V_O near the a-Al2O3/1L-WSe2 interface, z = 2.1 Å into a-Al2O3 (z = 0 at interface 1), bonding neighbors: 3 Al
functional: HISS
remark: one site in one model; a metastable level in HSE06; the same calculation in HSE06 missed its lab check
transition level above valence band of monolayer WSe2 (+1/0): 1.49 eV

glassy SiO_x at x = 1.75 (Si40O70 structural model), one NH3 molecule
functional: PBE0-D3(BJ) on r²SCAN+rVV10 geometries
remark: not checked against measurements; the glass is a bond-switching model; in some cells a lower path may be missing
barrier to permeation (highest point of the easiest path through the glass, relative to the free gas, median over 5 cells): 0.42 eV
barrier to diffusion (highest point of the easiest path through the glass, relative to the lowest site, median over 5 cells): 1.07 eV

supported Re_2 cluster on bare MgO(100), most stable configuration found, no reaction with the surface
functional: PBEsol
remark: the same calculation in r2SCAN+rVV10 missed its lab check
binding energy per atom against isolated adatoms (positive if bound): 2.18 eV
energy to detach one atom as an isolated adatom: 4.36 eV
energy per atom relative to the bulk metal: 5.37 eV
binding energy per atom against free atoms (positive if bound): 3.42 eV

Ru(0001), with a quarter layer of O in hcp hollows (2×2), N atom (bonded to 2 C and Zr; one of 2 alike) of intact adsorbed ZrCp(NMe2)3, coverage 0.99 per nm²
functional: PBEsol ΔSCF on r²SCAN+rVV10 geometries
remark: not checked against measurements; the hole is probably overscreened in this small cell
core-level N 1s binding-energy shift (relative to N bonded to 2 C and Zr in gaseous ZrCp(NMe2)3, a mean over 3 such atoms, after adding the adsorbate-free surface's work function): 0.11 eV

wurtzite AlN, complex formed by a substitutional Si impurity at the Al site and a vacancy on the Al sublattice (Si_Al–V_Al), charge +1, spin 3/2, about C1 symmetry, nucleus: Si with 4 N at 1.70 to 1.79 Å, part of the defect, 5.02 Å from the atom with the most spin
functional: HSE06
remark: the ground state is unsure
net spin on the atom (in its Voronoi cell): -0.001 electrons
net s spin on the atom (in its PAW sphere): -0.001 electrons
net p spin on the atom (in its PAW sphere): -0.001 electrons
net d spin on the atom (in its PAW sphere): 0.002 electrons

elementary step Pt(CH2CHCH2)2* → Pt(CH2CHCH2)(CH2CHCH)* + H* on the Si-precovered (15.8 per nm²) Si-terminated PtSi(011) surface, axes b < a < c, periodic surface cell of 1.58 square nanometres
functional: optB88-vdW//rev-vdW-DF2
remark: the same calculation in rev-vdW-DF2 missed its lab check on clean surfaces' barriers; the surface itself rearranges; the layer rearranges into a higher form than its reference, and a lower one may exist; the search may have missed a lower arrangement of the layer; it binds differently on the clean surface
energy of the transition state less that on the clean surface, both relative to the gas: 1.10 eV

Ge-I, complex formed by substitutional Ga and substitutional N (Ga_Ge–N_Ge), at the measured lattice, charge 0, atom: N with 3 Ge at 2.08 to 2.09 Å and 1 Ga at 2.18 Å, part of the defect
functional: HSE06 ΔSCF on r²SCAN geometries
remark: such values missed their lab check; one k-point can split like atoms by about 0.3 eV; less sure, as charge may have moved towards the hole
core-level N 1s binding-energy shift (relative to N on Ge's site at charge -1): 1.34 eV

monoclinic Ga2O3, substitutional Ir impurity at the Ga site (Ir_Ga), charge +2, spin 1, on the Ga site with 6 O at a mean 2.00 Å, about Cs symmetry, nucleus: O with 1 Ir at 1.93 Å and 3 Ga at 1.94 to 2.22 Å, 1.93 Å from the atom with the most spin
functional: HSE06
net p spin on the atom (in its PAW sphere): 0.070 electrons

4H-SiC, complex formed by a substitutional Ge impurity at the Si site and a substitutional Ti impurity at the Si site (Ge_Si–Ti_Si), 4H polytype, charge 0, on the Si site with 4 C at 1.89 to 1.90 Å and the Si site with 4 C at 1.88 to 1.89 Å, atom: Ge with 4 C at 1.95 to 1.97 Å, part of the defect
functional: HSE06 ΔSCF on r²SCAN geometries
remark: such values missed their lab check
core-level Ge 2p binding-energy shift (relative to Ge on Si's site at charge 0): 0.01 eV

non-crystalline GeS2, reaction S-S + CH3OH → S-OCH3 + H-S of one molecule with one S-S bond, at one 2.05 Å bond picked as typical, with the attacked S bonded to 1 S and 1 Ge, and the leaving S to 1 S and 1 Ge at an angle of 93° to the bond, at the transition state
functional: r²SCAN+rVV10
remark: a learned potential made the glass; the highest of 2 saddles
Bader charge of the attacked S: 0.39 e
Bader charge of the leaving S: -0.21 e
Bader charge of the molecule's O: -1.06 e
Bader charge of the transferred H: 0.05 e

Co in Fm-3m, no. 225, under [110] uniaxial tensile stress
functional: PBEsol
lowest phonon frequency (over a small supercell's wavevectors without the translations, negative if imaginary, at 5% tensile strain): 1.29 THz

hydroxylated alpha-Al2O3 (1-102) carrying 4.1 × 10¹⁴ terminal and 4.1 × 10¹⁴ bridging OH per cm², band of the antisymmetric C-H stretch of CH3 bonded to Si (6 modes per cell) at the reacting site after the step O-H* + SiMe3(NMe2) → O-SiMe3* + HNMe2, slab model with a cell area of 1.2 nm²
functional: rev-vdW-DF2
remark: not checked against measurements; the product may have lower forms
infrared intensity (per cell, field normal to the surface): 23 km/mol

rutile TiO2 in P4_2/mnm, no. 136, substitutional Fe impurity at the Ti site (Fe_Ti), total magnetic moment 4 μB for q = +2 and 3 μB for q = +1
functional: DD-r²SCAN
remark: one charge is never the lowest (negative U); the spin is unsure; depends on the cell's size; from an extrapolated curve; such values missed their lab check
relaxation energy (charge +2, from the geometry of charge +1): 0.83 eV
Huang Rhys factor (charge +2, from the geometry of charge +1): 21

an extra Ag atom in amorphous SiO2 of ordinary density, built by bond switching, charge 0, mean over cells' lowest sites
functional: r2SCAN
remark: not checked against measurements; the glass is a bond-switching model
solution energy (against bulk Ag): 2.63 eV
solution energy (against a free Ag atom): -0.24 eV

Zn vacancy with added H near the interface of amorphous Al2O3 on ZnO(11-20), ZnO side of interface 1, d = 2.3 Å
functional: HSE06
remark: one site in one model; the defect moves or rebonds away from this site
net spin moment (charge state +3): 0.00 μB
length of the H atom's shortest bond, to O (charge state +3): 0.975 Å
intrinsic atomic orbital (IAO) charge of the H atom (charge state +3): 0.38 e

single-layer MoS2 with an amorphous HfO2 overlayer, O dangling bond (backed by three Hf) (charge 0; spin moment 1 μB; 2.0 Å into the amorphous HfO2 from the interface; nearest its centre are O at 0.0 Å, Hf at 2.1 Å and Hf at 2.2 Å) in a stack
functional: PBEsol on HSE06+D3(BJ) geometries
remark: atoms' shifts narrowly missed their lab check; one small model of the interface; the carrier is trapped on other atoms nearby
initial-state O 1s binding-energy shift caused by the defect (one atom 0.0 Å from the defect's centre): -1.32 eV
initial-state Hf 4f binding-energy shift caused by the defect (one atom 2.1 Å from the defect's centre): 0.06 eV
initial-state Hf 4f binding-energy shift caused by the defect (one atom 2.2 Å from the defect's centre): 0.12 eV
initial-state Hf 4f binding-energy shift caused by the defect (one atom 2.3 Å from the defect's centre): -0.03 eV
initial-state O 1s binding-energy shift caused by the defect (one atom 2.7 Å from the defect's centre): 0.17 eV
initial-state O 1s binding-energy shift caused by the defect (one atom 2.8 Å from the defect's centre): -0.04 eV

diamond cubic Si in Fd-3m, Au on Si's site next to Sb on Si's site, charge -1, spin 1/2, about Cs symmetry, nucleus: Si with 4 Si at 2.36 to 2.37 Å, 3.8 Å from the atom with the most spin, mean of 2 alike
functional: HSE06
net spin on the atom (in its Voronoi cell): 0.042 electrons
net s spin on the atom (in its PAW sphere): 0.003 electrons
net p spin on the atom (in its PAW sphere): 0.009 electrons
net d spin on the atom (in its PAW sphere): 0.004 electrons

indium zinc oxide (amorphous, 1 In per 2 Zn), In atom (bonded to 6 O; 3.65 Å from the defect) at interstitial H (charge -1; as a hydroxyl; nearest metals Zn at 2.3 Å, Zn at 2.5 Å, In at 2.6 Å, In at 2.6 Å and In at 2.8 Å)
functional: r2SCAN
remark: not checked against measurements; a learned potential made the glass; it may ionize in a larger cell; metals trap two of the electrons, and in HSE06 such forms are almost never as stable as charge +1; includes a lasting rearrangement of the glass; without the cell's charged background, about 0.2 eV higher per unit of positive charge; with the core hole its sign may differ
initial-state In 1s binding-energy shift (relative to its element's mean in the defect-free film): -0.20 eV
initial-state In 1s binding-energy shift (relative to the same atom without the defect): 0.10 eV

the reactant complex of the gas-phase ligand exchange V(N(CH3)2)4 + AlCl3 → V(N(CH3)2)3Cl + Al(N(CH3)2)Cl2, doublet
functional: PW6B95-D3(BJ)//ωB97X-D3(BJ)
remark: not checked against measurements
enthalpy at 298 K relative to the separated reactants: -183.3 kJ/mol

Sb-for-Si substitution near the SiO2/Si3N4 interface, distance to interface 2 = 1.3 Å, in a-SiO2, nearest neighbors 1 × N, 3 × O
functional: HISS
remark: one site in one model; shallow levels aren't counted
stable charge with the Fermi level at the VBM of amorphous Si3N4: 1 e
stable charge with the Fermi level at the CBM of amorphous Si3N4: -1 e

an O vacancy near the interface of GeO2 on Ge(001), 1.9 Å into the amorphous GeO2 from interface 1, total charge +1, reaction: Ge-H-Ge → Ge-Ge + H on a nearby anion
functional: HISS
remark: one path at one site in one model; not checked against measurements
forward barrier: 1.72 eV

γ-InSe (R3m) with Cl on 2% of the Se sites (3.4×10²⁰ cm⁻³), bulk layered crystal, periodic array of neutral dopants, site beside 3 In (in its layer's upper half, along z), at the undoped r2SCAN+rVV10 lattice, no spin-orbit coupling
functional: LAK on r²SCAN+rVV10 geometries
remark: the same calculation in HSE06 missed its lab check
calculated change in the band gap on doping (between the host-like band edges): -0.031 eV

clean GaAs(110), reaction Zn(C2H5)2(g) → ZnC2H5* + C2H5* (dissociative adsorption; ZnC2H5 goes to the As atom and C2H5 to the Ga atom) at two top atoms that face each other across a trough (bare Ga and bare As), 1.35 nm² cell
functional: HSE06-D3(BJ)//r²SCAN+rVV10
remark: not checked against measurements
adsorption energy before reaction (negative if bound): -1.14 eV
reaction energy (from the separated reactants to the product): -1.29 eV

the aqueous oxidation of the Si-Si bond of SiH2(SiH3)-SiH3 (a cluster model of silicon) by H2O2, 6 further explicit waters, etchant at 1 mol/L, multistep oxidation
functional: ωB97M-V/SMD//B3LYP-D4
remark: this method missed its lab check; the change with temperature is unreliable
Gibbs energy barrier at 80 °C (largest rise from the reactants or any minimum reached first): 133.9 kJ/mol
log10 of the Eyring rate per bond in s⁻¹ (80 °C, 1 mol/L of etchant): -6.9